First-principles data

The (11-20) facet of trigonal ZrTiVN₃ [P3m1, no. 156] (9.1 Å film) was studied in DFT-PBEsol, where its surface energy equals 2.50 J/m2.
The (11-20) surface of Sn2GeSeTe2 [P3m1] (6.5 Å film) was studied in DFT-PBE, where its surface energy equals 0.30 J/m2.
Within DFT (LDA), the (11-20) facet of trigonal LaYO₃ [P-3m1, no. 164] (7.5 Å film) is found to have a surface energy of 1.35 J/m2.
The (10-10) facet of hexagonal ZrRuP (5.6 Å film) was studied in MACE-MPA-0 (machine-learned potential), where its surface energy equals 2.02 J/m2.